Simulation summary

Calculations on near-interfacial V_O defect with one Cl atom added, a-HfO2 on a-SiO2 (within non-crystalline HfO2, 2.7 Å from interface no. 1) with HSE06 (remark: one site in one model; the glass itself may hold the carrier; involves a charge at which the stack's own anions bond to each other; this method missed its lab check) yield a (+3/+1) charge transition level above the a-HfO2 VBM of 0.78 eV.
With HISS, we obtain for near-interfacial V_O defect with one H atom added, a-HfO2 on a-Al2O3 (within non-crystalline Al2O3, 0.1 Å from interface no. 1) (remark: one site in one model; the same calculation in HSE06 missed its lab check) a (+1/-1) charge transition level above the a-HfO2 VBM of 5.35 eV.